Relaxed structures from a DFT study of C on Al's site next to Ca on Al's site in Al2O3 (R-3c)

They can include metastable forms, forms that only their symmetry keeps from distorting, and reference structures, such as a clean host or a free molecule. Many lattices were held, and may come from another functional. Learned potentials proposed many of the starting structures, and made any amorphous part.

A supercell with the defect (30 Al, 1 C, 1 Ca and 48 O atoms, charge -3, net moment 1 μB), relaxed in r2SCAN:
80
Lattice="4.7596 8.2438 0 9.5191 0 0 4.7596 -2.7479 -8.6642" pbc="T T T"
Al 14.441 -0.04 -8.484
Al 9.49 0.031 -8.405
Al 16.64 4.164 -8.41
C 12.243 1.267 -8.019
Ca 11.901 3.995 -8.031
O 5.699 -1.424 -7.587
O 10.484 -1.313 -7.564
O 7.85 -0.079 -7.582
O 12.772 -0.063 -7.648
O 15.155 1.408 -7.616
O 9.927 1.543 -7.61
O 13.087 2.317 -7.605
O 7.888 2.793 -7.592
O 14.97 3.995 -7.604
O 17.34 5.684 -7.57
O 9.907 4.027 -7.526
O 12.777 5.827 -7.541
Al 7.191 1.388 -6.725
Al 9.446 5.512 -6.688
Al 14.335 5.511 -6.71
Al 7.173 -1.35 -6.267
Al 11.87 -1.26 -6.219
Al 14.287 2.605 -6.204
Al 9.559 2.715 -6.246
O 13.504 4.195 -5.534
O 10.982 5.496 -5.454
O 4.024 -1.475 -5.421
O 8.802 -1.483 -5.365
O 6.434 0.087 -5.39
O 8.584 1.371 -5.388
O 6.416 2.618 -5.386
O 11.146 2.726 -5.399
O 15.734 5.497 -5.412
O 11.134 0.05 -5.318
O 13.483 1.34 -5.275
O 8.748 4.239 -5.337
Al 11.897 4.12 -4.59
Al 4.782 -0.025 -4.525
Al 9.535 0.004 -4.543
Al 7.118 4.113 -4.428
Al 11.916 1.372 -4.316
Al 7.145 1.371 -4.082
Al 9.479 5.471 -4.067
Al 14.293 5.51 -4.082
O 10.245 1.271 -3.285
O 12.624 2.848 -3.287
O 5.597 4.085 -3.338
O 10.464 4.132 -3.259
O 12.632 5.381 -3.289
O 10.28 6.951 -3.273
O 3.319 -0.031 -3.229
O 8.058 -0.004 -3.235
O 5.532 1.219 -3.198
O 7.864 2.825 -3.228
O 7.857 5.392 -3.216
O 14.984 6.978 -3.215
Al 9.523 2.733 -2.481
Al 4.762 2.739 -2.445
Al 11.916 6.855 -2.413
Al 7.131 6.851 -2.324
Al 11.911 4.076 -1.977
Al 4.737 -0.026 -1.93
Al 9.552 0 -1.933
Al 7.188 4.126 -1.394
O 9.01 3.991 -1.185
O 6.247 5.611 -1.167
O 1.655 -0.068 -1.133
O 6.395 -0.127 -1.066
O 4.049 1.474 -1.09
O 8.8 1.478 -1.096
O 6.175 2.663 -1.109
O 11.044 2.684 -1.118
O 4.001 3.99 -1.147
O 11.223 5.596 -1.139
O 8.682 6.791 -1.133
O 13.32 6.9 -1.091
Al 2.434 1.316 -0.257
Al 9.646 5.474 -0.279
Al 7.143 1.351 -0.249
Al 4.646 5.495 -0.215

A supercell with the defect (30 Al, 1 C, 1 Ca and 48 O atoms, charge -3, net moment 1 μB), relaxed in HSE06:
80
Lattice="4.7596 8.2438 0 9.5191 0 0 4.7596 -2.7479 -8.6642" pbc="T T T"
Al 14.445 -0.039 -8.486
Al 9.489 0.032 -8.403
Al 16.638 4.166 -8.409
C 12.258 1.259 -8.013
Ca 11.902 3.996 -8.044
O 5.698 -1.424 -7.588
O 10.485 -1.312 -7.562
O 7.849 -0.079 -7.583
O 12.774 -0.046 -7.648
O 15.156 1.41 -7.618
O 9.925 1.546 -7.613
O 13.084 2.313 -7.604
O 7.888 2.796 -7.595
O 14.968 3.995 -7.605
O 17.338 5.688 -7.569
O 9.911 4.027 -7.523
O 12.775 5.826 -7.54
Al 7.192 1.39 -6.728
Al 9.446 5.512 -6.687
Al 14.333 5.511 -6.71
Al 7.173 -1.35 -6.267
Al 11.866 -1.266 -6.21
Al 14.287 2.604 -6.202
Al 9.561 2.715 -6.245
O 13.501 4.195 -5.536
O 10.981 5.498 -5.453
O 4.024 -1.473 -5.425
O 8.802 -1.484 -5.365
O 6.434 0.087 -5.392
O 8.585 1.37 -5.392
O 6.417 2.617 -5.388
O 11.144 2.724 -5.393
O 15.731 5.496 -5.413
O 11.135 0.049 -5.315
O 13.483 1.341 -5.271
O 8.747 4.24 -5.338
Al 11.895 4.12 -4.591
Al 4.783 -0.025 -4.525
Al 9.534 0.004 -4.543
Al 7.119 4.113 -4.424
Al 11.916 1.373 -4.314
Al 7.145 1.371 -4.084
Al 9.479 5.472 -4.066
Al 14.292 5.509 -4.08
O 10.242 1.271 -3.284
O 12.623 2.848 -3.285
O 5.594 4.084 -3.341
O 10.463 4.133 -3.259
O 12.631 5.381 -3.289
O 10.28 6.952 -3.274
O 3.32 -0.031 -3.228
O 8.057 -0.004 -3.235
O 5.532 1.22 -3.197
O 7.864 2.821 -3.234
O 7.857 5.396 -3.224
O 14.983 6.977 -3.215
Al 9.518 2.735 -2.487
Al 4.762 2.74 -2.448
Al 11.916 6.854 -2.414
Al 7.132 6.849 -2.331
Al 11.91 4.075 -1.977
Al 4.736 -0.026 -1.93
Al 9.552 0.003 -1.932
Al 7.186 4.126 -1.363
O 9.01 3.992 -1.189
O 6.247 5.611 -1.168
O 1.656 -0.068 -1.135
O 6.395 -0.128 -1.065
O 4.05 1.474 -1.089
O 8.798 1.479 -1.094
O 6.175 2.663 -1.106
O 11.043 2.684 -1.118
O 4 3.99 -1.148
O 11.224 5.596 -1.14
O 8.682 6.789 -1.134
O 13.32 6.902 -1.09
Al 2.435 1.317 -0.259
Al 9.649 5.473 -0.28
Al 7.142 1.35 -0.249
Al 4.642 5.494 -0.215

A supercell with the defect (30 Al, 1 C, 1 Ca and 48 O atoms, charge -3, net moment 1 μB), relaxed in PBEsol:
80
Lattice="4.7596 8.2438 0 9.5191 0 0 4.7596 -2.7479 -8.6642" pbc="T T T"
Al 14.434 -0.034 -8.484
Al 9.496 0.03 -8.405
Al 16.64 4.164 -8.404
C 12.235 1.26 -8.049
Ca 11.901 3.99 -8.046
O 5.696 -1.42 -7.584
O 10.48 -1.319 -7.564
O 7.849 -0.082 -7.582
O 12.756 -0.057 -7.646
O 15.151 1.415 -7.613
O 9.938 1.541 -7.601
O 13.067 2.305 -7.614
O 7.897 2.795 -7.583
O 14.962 3.988 -7.598
O 17.338 5.687 -7.567
O 9.915 4.031 -7.532
O 12.77 5.817 -7.542
Al 7.193 1.386 -6.721
Al 9.448 5.514 -6.69
Al 14.332 5.511 -6.711
Al 7.171 -1.352 -6.264
Al 11.869 -1.259 -6.219
Al 14.286 2.606 -6.211
Al 9.56 2.718 -6.243
O 13.51 4.198 -5.526
O 4.023 -1.477 -5.418
O 8.801 -1.487 -5.366
O 6.435 0.09 -5.39
O 8.584 1.374 -5.381
O 6.418 2.62 -5.382
O 11.151 2.724 -5.402
O 10.979 5.5 -5.449
O 15.738 5.496 -5.41
O 11.132 0.056 -5.324
O 13.478 1.339 -5.281
O 8.75 4.237 -5.338
Al 11.899 4.121 -4.59
Al 4.782 -0.024 -4.526
Al 9.533 0.003 -4.545
Al 7.119 4.115 -4.436
Al 11.915 1.373 -4.314
Al 7.144 1.374 -4.075
Al 9.482 5.473 -4.063
Al 14.294 5.506 -4.078
O 10.249 1.269 -3.285
O 12.624 2.847 -3.286
O 5.607 4.085 -3.323
O 10.469 4.133 -3.261
O 12.633 5.381 -3.284
O 10.279 6.953 -3.269
O 3.315 -0.03 -3.231
O 8.059 -0.001 -3.232
O 5.53 1.215 -3.198
O 7.858 2.834 -3.212
O 7.856 5.385 -3.207
O 14.983 6.979 -3.216
Al 9.532 2.732 -2.482
Al 4.759 2.733 -2.444
Al 11.917 6.857 -2.411
Al 7.129 6.854 -2.325
Al 11.912 4.078 -1.971
Al 4.735 -0.027 -1.926
Al 9.552 0.001 -1.927
Al 7.19 4.122 -1.441
O 9.026 3.995 -1.196
O 6.245 5.616 -1.173
O 1.656 -0.071 -1.128
O 6.394 -0.131 -1.063
O 4.047 1.473 -1.089
O 8.8 1.482 -1.094
O 6.166 2.654 -1.117
O 11.045 2.682 -1.119
O 4.004 3.989 -1.141
O 11.228 5.599 -1.132
O 8.675 6.791 -1.131
O 13.32 6.902 -1.087
Al 2.432 1.315 -0.254
Al 7.141 1.355 -0.252
Al 9.641 5.474 -0.283
Al 4.654 5.494 -0.217

A supercell with the defect (30 Al, 1 C, 1 Ca and 48 O atoms, charge -3, net moment 1 μB), relaxed in RPBE:
80
Lattice="4.7596 8.2438 0 9.5191 0 0 4.7596 -2.7479 -8.6642" pbc="T T T"
Al 14.434 -0.035 -8.483
Al 9.497 0.032 -8.404
Al 16.641 4.162 -8.405
C 12.232 1.254 -8.047
Ca 11.899 3.992 -8.022
O 5.693 -1.422 -7.584
O 10.478 -1.316 -7.564
O 7.852 -0.077 -7.582
O 12.763 -0.066 -7.635
O 15.152 1.411 -7.612
O 9.947 1.54 -7.598
O 13.065 2.307 -7.608
O 7.894 2.792 -7.583
O 14.966 3.992 -7.598
O 17.337 5.68 -7.566
O 9.908 4.036 -7.535
O 12.778 5.82 -7.545
Al 7.192 1.386 -6.72
Al 9.446 5.516 -6.689
Al 14.337 5.512 -6.711
Al 7.173 -1.351 -6.266
Al 11.87 -1.257 -6.22
Al 14.287 2.604 -6.209
Al 9.558 2.719 -6.244
O 13.508 4.194 -5.529
O 10.984 5.498 -5.454
O 4.021 -1.475 -5.417
O 8.8 -1.482 -5.365
O 6.434 0.086 -5.39
O 8.588 1.376 -5.38
O 6.415 2.625 -5.381
O 11.157 2.726 -5.416
O 15.743 5.497 -5.41
O 11.129 0.061 -5.334
O 13.479 1.335 -5.285
O 8.747 4.232 -5.336
Al 11.899 4.119 -4.592
Al 4.782 -0.025 -4.526
Al 9.536 0.004 -4.546
Al 7.118 4.115 -4.433
Al 11.916 1.373 -4.318
Al 7.144 1.375 -4.075
Al 9.48 5.471 -4.063
Al 14.295 5.507 -4.078
O 10.254 1.274 -3.287
O 12.626 2.842 -3.288
O 5.604 4.086 -3.322
O 10.466 4.131 -3.265
O 12.634 5.384 -3.286
O 10.28 6.948 -3.27
O 3.309 -0.03 -3.231
O 8.056 -0.001 -3.231
O 5.531 1.218 -3.199
O 7.858 2.831 -3.21
O 7.857 5.388 -3.206
O 14.988 6.977 -3.217
Al 9.531 2.732 -2.483
Al 4.759 2.733 -2.445
Al 11.917 6.856 -2.411
Al 7.129 6.853 -2.32
Al 11.911 4.078 -1.972
Al 4.733 -0.027 -1.926
Al 9.552 0.001 -1.928
Al 7.191 4.12 -1.438
O 9.024 4 -1.199
O 6.246 5.611 -1.169
O 1.653 -0.069 -1.125
O 6.391 -0.128 -1.064
O 4.045 1.471 -1.092
O 8.798 1.479 -1.094
O 6.17 2.653 -1.119
O 11.048 2.682 -1.12
O 4.002 3.993 -1.141
O 11.225 5.594 -1.133
O 8.676 6.794 -1.126
O 13.324 6.901 -1.089
Al 2.432 1.316 -0.256
Al 7.141 1.353 -0.251
Al 9.639 5.475 -0.281
Al 4.654 5.492 -0.217
